Computed values

compound	space group	case	functional	remark	electron effective mass m* [mₑ]
CaMg$_5$Se$_6$	C2/m, no. 12	(100) in-plane biaxial strain of +0.8%	GLLB-SC	-	0.39
Mg$_2$TaN$_3$	C2/c, no. 15	-0.75% uniaxial strain parallel to [010]	mBEEF	-	0.64
bismuth orthoarsenate	I4$_1$/amd, no. 141	-	GGA-PBEsol	-	1.40
kiddcreekite (Cu$_6$SnWS$_8$)	-	-	r²SCAN	-	0.21
CH$_2$ClI	Pna2$_1$, no. 33	-	rVV10	-	1.21
In$_4$Ga$_2$Se$_5$S	P3m1, no. 156	under 6 GPa	r2SCAN+D3(BJ)	doubtful	0.13
LaAuO2	Pnnm	+0.5% biaxial strain in the (010) plane	GGA-PBEsol	-	0.40
Sb$_2$SSe$_2$	Cc, no. 9	-	r²SCAN	doubtful: it relaxed to a cell whose proportions differ from the given one's by over 8%	0.47